When an O atom (bonded to 2 In and 2 Ga; 3.85 Å from the defect) at an O vacancy holding one H (charge -1; as H on metal; the missing O was bonded to 2 In and 1 Ga; nearest metals Ga at 1.7 Å, In at 1.8 Å, In at 2.2 Å, Ga at 3.1 Å and Ga at 3.4 Å) in amorphous In-Ga-Zn-O (In:Ga:Zn = 3:2:1) is calculated with HSE06 on r2SCAN geometries (remark: such values missed their lab check; a learned potential made the glass; it may ionize in a larger cell; metals trap two of the electrons, and in HSE06 such forms are almost never as stable as charge +1), the ¹⁷O quadrupole coupling C_Q (eQV_zz/h) is -2.11 MHz. When an O atom (bonded to 3 In at 2.03 to 2.10 Å) in amorphous In-Ga oxide (In:Ga = 1:1) (defect-free, quenched sample 5) is calculated with r²SCAN (remark: such values missed their lab check; a learned potential made the glass), the ¹⁷O quadrupole coupling C_Q (eQV_zz/h) is 4.38 MHz and the EFG asymmetry parameter η is 0.85. When an O atom (bonded to 3 In; 3.09 Å from the defect) at interstitial H (charge -1; as a hydroxyl; nearest metals Zn at 2.2 Å, In at 2.3 Å, In at 2.6 Å, In at 2.8 Å and In at 3.4 Å) in amorphous InZnO_x (In/Zn = 5/1) is calculated with LAK on r2SCAN geometries (remark: such values missed their lab check; a learned potential made the glass; it may ionize in a larger cell; metals trap two of the electrons, and in HSE06 such forms are almost never as stable as charge +1), the ¹⁷O quadrupole coupling C_Q (eQV_zz/h) is 5.34 MHz. We ran HSE06 on r2SCAN geometries on an O atom (bonded to 2 Ga and 1 Zn; 3.61 Å from the defect) at an O vacancy holding one H (charge +1; as H on metal; the missing O was bonded to 3 Ga and 1 Zn; nearest metals Ga at 1.8 Å, Ga at 2.0 Å, Ga at 2.4 Å, Zn at 2.6 Å and Ga at 3.6 Å) in amorphous In-Ga-Zn oxide (In:Ga:Zn = 1:4:1) (remark: such values missed their lab check; a learned potential made the glass) and found that its ¹⁷O quadrupole coupling C_Q (eQV_zz/h) is -4.66 MHz.